amorphous SiO2 with 4.1 OH per nm², reaction [C2H3O2]* + HfI4 → I* + [C2H3O2]HfI3 at a full inhibitor layer of acetic acid (bound by AcOH + OH* → C2H3O2* + H2O; 3.4 per nm²), 1.45 nm² cell, gas at 10 Pa by transition-state theory on r2SCAN+rVV10 (remark: not checked against measurements; one patch of a glass that a learned potential made; the slab has a lower form; with estimated vibrations) -> log10(net TOF / s⁻¹) at 150 °C, without competing reactions -11.2, log10(net TOF / s⁻¹) at 250 °C, without competing reactions -6.8, log10(net TOF / s⁻¹) at 350 °C, without competing reactions -5.4